Calculated properties

compound & space group & theory & result \\
\hline
gallium vanadium molybdenum oxide Ga$_2$VMoO$_6$ & C2/c & r²SCAN+U & B$_0$ 152 GPa \\
RbCu(SeO4)2 & C2/m & DFT (r2SCAN) & electron occupation of the 4p subshell per rubidium atom 6.0; occupied Rb 4p band center relative to the valence band maximum -7.61 eV; electron occupation of the 3d subshell per copper atom 9.0; occupied Cu 3d band center relative to the valence band maximum -2.71 eV; electron occupation of the 4p subshell per selenium atom 1.4; occupied Se 4p band center relative to the valence band maximum -5.31 eV \\
Fe-Ni compound FeNi & C2/m & DFT (r2SCAN) & average Bader volume per Fe atom 11.1 Å3; average Bader volume per Ni atom 11.3 Å3 \\
K5AuP2 & P63/mmc & r²SCAN+rVV10 & mean Bader effective charge Q$_B$ of K 0.73 e; mean Bader effective charge Q$_B$ of Au -0.75 e; mean Bader effective charge Q$_B$ of P -1.45 e \\
(H$_3$O)Cr(H$_5$O$_2$)F$_5$·2H$_2$O & Pc & r²SCAN+U+rVV10 & heat of formation -1.56 eV per atom \\
rubidium protactinium tungsten oxide RbPaWO$_6$ & Imma & DFT (r2SCAN) & V/N 17.6 Å³/atom \\
RbCrP$_2$Se$_3$S$_4$ & C2 & r²SCAN+rVV10 & heat of formation -0.64 eV per atom \\
Ca-Mg-Cu compound CaMg$_3$Cu & Cmmm & DFT (r2SCAN) & Fermi-level density of states 0.45 per eV per atom \\